We ran r2SCAN meta-GGA on a substitutional Cr impurity in cubic diamond (carbon) (charge state -1, 1 unpaired electron) (remark: rough, as its electronic state depends on the k-points) and found that its on-site force constant of Cr along the softest direction is 39.6 eV/Å², its Cr self-force constant in the principal direction of intermediate stiffness is 39.6 eV/Å² and its on-site spring constant k_max of chromium in the direction of greatest stiffness is 43.5 eV/Å².
We ran binary-encounter-Bethe (BEB) theory on G0W0 levels//ωB97X-D3(BJ) on gaseous Zr(OEt)2 (name: diethoxozirconium) (remark: not checked against measurements; a ground state's spin is unsure; spin-contaminated) and found that its electron collisional ionisation rate coefficient in a Maxwellian plasma with kT_e = 2 eV is 2.9e-15 m³/s, its electron collisional ionisation rate coefficient in a Maxwellian plasma with kT_e = 3 eV is 1.2e-14 m³/s, its electron collisional ionisation rate coefficient in a Maxwellian plasma with kT_e = 5 eV is 4.6e-14 m³/s and its electron collisional ionisation rate coefficient in a Maxwellian plasma with kT_e = 10 eV is 1.8e-13 m³/s.
We ran rev-vdW-DF2//r2SCAN+rVV10 on the reaction Mg* + 2 F* + PEt3(g) → Mg vacancy + MgF2(PEt3)(g) at a top Mg atom (originally bonded to 5 F) on MgF2(110) (1.58 nm² cell) (remark: not checked against measurements) and found that its energy of the overall reaction per atom removed is 4.32 eV.
When the reaction N-SiHCl2* + NH2 → N-SiHCl(NH2)* + Cl (ligand's substitution by a radical; following N-H* + SiHCl3 → N-SiHCl2* + HCl; the grafted Si is bonded to one NH of the surface) on β-Si3N4(0001) terminated with 6.0 NH2 and 6.0 NH groups per nm² (1.50 nm² surface cell) is calculated with HSE06-D3(BJ)//r2SCAN+rVV10 with a ωB97M-V cluster correction (remark: not checked against measurements), the reaction energy from separated reactants to separated products is 0.09 eV.